Calculated properties

Crystal & System & Functional & Remark & Result \\
\hline
acid–base equilibrium [CrF(H$_2$O)$_5$]²⁺ ⇌ H⁺ + [CrF(OH)(H$_2$O)$_4$]⁺ in aqueous medium & - & ωB97M-V/SMD//B3LYP-D4 with no outer waters and a literature proton hydration energy & this method missed its lab check; the method's mean absolute error on like measurements is 4.1 log units & −log K$_a$ at 25 °C -0.6; ΔG°_rxn(25 °C) -3.6 kJ mol⁻¹ \\
wurtzite AlN with Ca on 16.7% of the cation sites and Hf on 16.7% of the cation sites & stress-free, one quasi-random Al32Ca8Hf8N48 cell & PBEsol & not checked against measurements & unit-cell parameter a 3.303 angstrom; c-axis length 5.135 angstrom \\
hydroxylated HfO$_2$(-111) in the monoclinic phase, with terminal OH at 2.3 per nm², bridging OH at 2.3 per nm² and H$_2$O at 2.3 per nm² & etch step *Hf + *OH + HBr(g) → *Hf-Br + H2O(g) (HBr turning OH into H2O), 1.31 nm² cell & r²SCAN+rVV10 & - & reaction ZPE change, ΔZPE_rxn (separated products minus separated reactants) 0.04 eV \\
β-Ga$_2$O$_3$ & Hf replacing Ga complexed with a H interstitial defect, charge 0, at a 6-fold site of Ga, Cs symmetry, local vibrational mode: the 3rd highest of 3 & RPBE at r²SCAN's lattice & - & harmonic vibrational frequency (80-site supercell, single k-point) 1124 cm^-1 \\